First-principles data

β-Si₃N₄(0001) with surface densities of 6.0 nm⁻² for NH₂ and 6.0 nm⁻² for NH, band of the rock of CH2 bonded to C and Ru (mixed with the rock of CH3 bonded to C; twist of CH2 bonded to C and Ru; one mode per cell) at the reacting site after the step Ru(dmbd)(CO)3 → Ru(dmbd)(CO)2* + CO (dmbd = 2,3-dimethylbutadiene), simulation cell of 1.5 nm²
functional: rev-vdW-DF2
remark: such values missed their lab check in r2SCAN+rVV10; the product may have lower forms
harmonic vibrational frequency: 1167 cm⁻¹

pristine Ru(0001), band of the symmetric C-H stretch of CH3 bonded to three Ru (one mode per cell) at the reacting site after the step SiMe3* → SiMe2* + Me* (earlier: SiMe3(NMe2) dissociates at its bond to NMe2), simulation cell of 1.0 nm²
functional: r2SCAN+rVV10
remark: such values missed their lab check in r2SCAN+rVV10; the product may have lower forms
harmonic vibrational frequency: 2788 cm⁻¹
ν_anh (Morse estimate): 2643 cm⁻¹
harmonic wavenumber ν̃ of the deuterated analogue (D instead of H): 1999 cm⁻¹

a-SiO₂ (4.1 OH/nm²), band of the umbrella of CH3 bonded to C (mixed with the wag of CH2 bonded to C and O; 2 modes per cell) at the reacting site after the step O-H* + SiMe3(OEt) → O-SiMe2(OEt)* + CH4, simulation cell of 1.5 nm²
functional: GGA-PBEsol
remark: such values missed their lab check in r2SCAN+rVV10; one small patch, and a learned potential made the glass; the product may have lower forms
intensity-weighted band centre (harmonic): 1347 cm⁻¹

hydroxylated monoclinic HfO₂(-111) slab carrying 2.3 bridging and 2.3 terminal OH groups per square nanometer, band of the antisymmetric Hf-O stretch of O bonded to two Hf (mixed with the antisymmetric Hf-O stretch of O bonded to three Hf; one mode per cell) at the reacting site after the step O-H* + O-Hf(OH)3* → (O)2Hf(OH)2* + H2O (earlier: HfCl4 binds at O-H and loses Cl as HCl, then H2O replaces the grafted group's Cl with OH, releasing HCl (three times)), simulation cell of 1.3 nm²
functional: GGA-PBEsol
remark: such values missed their lab check in r2SCAN+rVV10; the product may have lower forms; less sure, as it couples to atoms that were held
harmonic vibrational frequency: 701 cm⁻¹